Task: estimate the r2SCAN+DMFT at 600 K with a fixed double counting, paramagnetic result for tetragonal Ti<sub>4</sub>FeC<sub>5</sub> (I4/m, #87) (double counting: fixed, bands: r2scan, kelvin: 600).
Answer: E<sub>g</sub> (DMFT, paramagnetic) 0.0 eV, DFT+DMFT mass enhancement factor 1.50, Sommerfeld constant per formula unit calculated within DMFT 18.0 mJ/(mol K²), maximum single-axis long-lived local moment of the paramagnetic phase from DMFT 0.70 μB and largest equal-time local moment ⟨m_z²⟩^(1/2) from dynamical mean-field theory (DMFT) 1.81 μB

Q: What does PBEsol+DMFT at 600 K with a fixed double counting, paramagnetic give for cubic ZrVFe<sub>4</sub> (F-43m, #216) (double counting: fixed, bands: pbesol, kelvin: 600)?
A: The E<sub>g</sub> (DMFT, paramagnetic) is 0.0 eV, the DFT+DMFT mass enhancement factor is 2.23, the Sommerfeld constant per formula unit calculated within DMFT is 64.7 mJ/(mol K²), the maximum single-axis long-lived local moment of the paramagnetic phase from DMFT is 0.98 μB and the largest equal-time local moment ⟨m_z²⟩^(1/2) from dynamical mean-field theory (DMFT) is 2.19 μB.